Computed values

GGA-PBE run on Ni5La2B2 (R-3m) finished: highest spin magnetic moment among all atomic sites = 0.000 μ_B
GGA-PBE run on austenite (iron) (remark: not the ground state) finished: elastic stiffness coefficient c12 = 147.7 GPa, elastic stiffness coefficient c44 = 181.3 GPa, highest spin magnetic moment among all atomic sites = 1.043 μ_B [experiment: C12 = 122 GPa (fcc, 1428 K), C44 = 77 GPa (γ (fcc), single crystal, 1428 K, adiabatic, approximate), ordered moment = 0.7 μB (γ (fcc), for Fe, approximate, metastable γ-Fe at low temperature)]
SCAN run on potassium iodide, 2D form, keeping the TlI lattice finished: electron affinity = 1.26 eV
GGA-PBEsol run on B3Sb2As (Imm2), ε_biax = +0.75% in the (001) plane (remark: doubtful) finished: static εr = 11.6